{"compound": "monteponite (CdO)", "system": "(001) face, 7.1 Å film", "expt.": "CdO (Fm-3m): mean surface energy = 0.5 J/m² (rough surface enthalpy from heat of dissolution of powder, heat of solution calorimetry)", "method": "RPBE", "surface energy γ [J/m2]": 0.54}
{"compound": "Ti₄C₃N", "space_group": "R3̄m, #166", "system": "(112̄0) face, 4.5 Å film", "method": "DFT-PBEsol", "surface energy γ [J/m2]": 3.88}
{"compound": "Ag₂PdO₂", "space_group": "Immm, #71", "system": "(010) face, 6.8 Å film", "method": "DFT-PBE", "surface energy γ [J/m2]": 0.71}
{"compound": "InBP₂", "space_group": "R3m, #160", "system": "(112̄0) face, 7.2 Å film", "method": "MACE-MPA-0 (machine-learned potential)", "surface energy γ [J/m2]": 0.05}